Simulation summary

[DFT (r2SCAN)] Y2RuRh3Si4 in P-4m2: plasma frequency = 4.07 eV, rms Fermi velocity = 5.48 ×10⁵ m/s, resistivity times mean free path = 17.0 ×10⁻¹⁶ Ω m², lowest plasma frequency = 3.80 eV, highest plasma frequency = 4.58 eV, resistivity times mean free path along best axis = 14.9 ×10⁻¹⁶ Ω m²
[DFT (r2SCAN)] Au2In4Sc5 in No. 55: plasma frequency = 2.73 eV, rms Fermi velocity = 3.36 ×10⁵ m/s, resistivity times mean free path = 26.0 ×10⁻¹⁶ Ω m², lowest plasma frequency = 1.39 eV, highest plasma frequency = 3.82 eV, resistivity times mean free path along best axis = 15.6 ×10⁻¹⁶ Ω m²
[DFT (r2SCAN)] Ru3ZnAl4 in P4/mmm: plasma frequency = 4.51 eV, rms Fermi velocity = 6.23 ×10⁵ m/s, resistivity times mean free path = 15.8 ×10⁻¹⁶ Ω m², lowest plasma frequency = 3.42 eV, highest plasma frequency = 4.97 eV, resistivity times mean free path along best axis = 13.4 ×10⁻¹⁶ Ω m²
[DFT (r2SCAN)] Sc2Ni3Ru in P63/mmc: plasma frequency = 3.19 eV, rms Fermi velocity = 2.26 ×10⁵ m/s, resistivity times mean free path = 12.4 ×10⁻¹⁶ Ω m², lowest plasma frequency = 2.83 eV, highest plasma frequency = 3.35 eV, resistivity times mean free path along best axis = 11.2 ×10⁻¹⁶ Ω m²
[DFT (r2SCAN)] Cu3LuPt2 in No. 160: plasma frequency = 4.16 eV, rms Fermi velocity = 5.78 ×10⁵ m/s, resistivity times mean free path = 16.8 ×10⁻¹⁶ Ω m², lowest plasma frequency = 4.02 eV, highest plasma frequency = 4.23 eV, resistivity times mean free path along best axis = 16.2 ×10⁻¹⁶ Ω m²
[DFT (r2SCAN)] CoErGe2 in No. 63: plasma frequency = 4.73 eV, rms Fermi velocity = 6.03 ×10⁵ m/s, resistivity times mean free path = 13.6 ×10⁻¹⁶ Ω m², lowest plasma frequency = 2.64 eV, highest plasma frequency = 5.88 eV, resistivity times mean free path along best axis = 9.13 ×10⁻¹⁶ Ω m²
[DFT (r2SCAN)] GaIn6 in No. 12: plasma frequency = 8.79 eV, rms Fermi velocity = 12.7 ×10⁵ m/s, resistivity times mean free path = 8.54 ×10⁻¹⁶ Ω m², lowest plasma frequency = 8.34 eV, highest plasma frequency = 9.12 eV, resistivity times mean free path along best axis = 8.07 ×10⁻¹⁶ Ω m²
[DFT (r2SCAN)] BiRh2SnSr in No. 129: plasma frequency = 3.79 eV, rms Fermi velocity = 4.45 ×10⁵ m/s, resistivity times mean free path = 16.4 ×10⁻¹⁶ Ω m², lowest plasma frequency = 2.83 eV, highest plasma frequency = 4.18 eV, resistivity times mean free path along best axis = 13.5 ×10⁻¹⁶ Ω m²